Simulation summary

With DFT-r2SCAN, we obtain for MoNiGe [Pnma, orthorhombic] a number of 4d electrons per molybdenum atom in filled states of 5.4, a centroid of the occupied Mo 4d PDOS (E_F = 0) of -2.83 eV, a number of 3d electrons per nickel atom in filled states of 8.9, a centroid of the occupied Ni 3d PDOS (E_F = 0) of -2.41 eV, a number of 4s electrons per germanium atom in filled states of 1.3 and a centroid of the occupied Ge 4s PDOS (E_F = 0) of -10.23 eV.

With DFT-r2SCAN, we obtain for Pd12Au3Ge [P4/mmm, tetragonal] an orbital-resolved DOS at E_F for Pd 4d (eV⁻¹ per Pd atom) of 1.09, an orbital-resolved DOS at E_F for Au 5d (eV⁻¹ per Au atom) of 0.18, an orbital-resolved DOS at E_F for Ge 4s (eV⁻¹ per Ge atom) of 0.14 and an orbital-resolved DOS at E_F for Ge 4p (eV⁻¹ per Ge atom) of 0.27.

With DFT-HSE06, we obtain for Rb2KTiOF5 [I4mm, tetragonal] a theoretical VBM–CBM gap of 6.2 eV.

With DFT-r2SCAN, we obtain for La4GaSiN [Cmcm, orthorhombic] an atomic volume of 28 Å^3/atom.

Calculations on Ba2SrAg [P4mm] with DFT-r2SCAN yield an atomic volume of 46 Å^3/atom.

With DFT-r2SCAN, we obtain for Ca3Pd2Zn9 [Immm, orthorhombic] a minimum Zn–Zn interatomic distance of 2.54 angstrom, a Pd–Zn nearest-neighbor distance of 2.61 angstrom and a Ca–Zn nearest-neighbor distance of 3.00 angstrom.

Calculations on Y3Al4 [Cmcm, orthorhombic] with DFT-r2SCAN yield a minimum Al–Al interatomic distance of 2.62 angstrom and an Y–Al nearest-neighbor distance of 3.08 angstrom.

Calculations on Hg2VO3(PO4) [Cm, monoclinic] with r2SCAN shifted to the HSE06 gap yield an absorption threshold for vertical transitions at α = 1 μm⁻¹ of 3.90 eV, a theoretical absorption onset relative to the band gap of 0.52 eV, an absorption threshold for vertical transitions at α = 10 μm⁻¹ of 3.94 eV, an α_dir(589 nm) of 0.00 per μm and an ideal solar cell efficiency for a 0.5 μm thick absorber with direct absorption only of 0.1 %.

Calculations on V2MnB2 [P4/mbm, tetragonal] with DFT-r2SCAN yield an orbital-resolved DOS at E_F for V 3d (eV⁻¹ per V atom) of 0.92, an orbital-resolved DOS at E_F for Mn 3d (eV⁻¹ per Mn atom) of 0.77 and an orbital-resolved DOS at E_F for B 2p (eV⁻¹ per B atom) of 0.077.

Calculations on RbHgPdBr5 [C2/c, monoclinic] with r2SCAN+rVV10 yield an atomic volume of 32 Å^3/atom.

With DFT-r2SCAN, we obtain for KCe2PaO6(O2) [P2/m, monoclinic] a minimum O–O interatomic distance of 1.45 angstrom, a Ce–O nearest-neighbor distance of 2.27 angstrom, a Pa–O nearest-neighbor distance of 2.27 angstrom and a K–O nearest-neighbor distance of 2.65 angstrom.

Calculations on AgAsS2 [R-3, rhombohedral] with DFT-r2SCAN yield a conduction-band effective mass of 1.60 m_0.

With DFT-r2SCAN, we obtain for La4CuAl3 [P4/mmm] an absorption cross section per unit volume of a small sphere in water from 400 to 700 nm of 15 μm²/μm³ and an absorption cross section per unit volume of a small sphere in water from 700 to 1350 nm of 4.2 μm²/μm³.

Calculations on Na2Cu2PuS4 [C2/m, monoclinic] with DFT-r2SCAN yield a conduction-band effective mass of 7.40 m_0.

With DFT-r2SCAN, we obtain for Ag5(SeO4)F2 [Amm2, orthorhombic] a reflectance (λ = 450 nm) of 9 %, a reflectance (λ = 550 nm) of 6 %, a reflectance (λ = 633 nm) of 5 % and a reflectance (λ = 650 nm) of 5 %.

With DFT-r2SCAN, we obtain for Hf2ZrFe4Si4 [Immm, orthorhombic] (remark: metallic, and in good metals electrons carry most of the heat) a bulk/shear modulus ratio of 1.51, a v_l of 5.97 km/s, a transverse speed of sound of 3.54 km/s, an average acoustic velocity of 3.92 km/s, a θ_D of 478 K and a minimum lattice contribution to the thermal conductivity of 1.2 W/mK.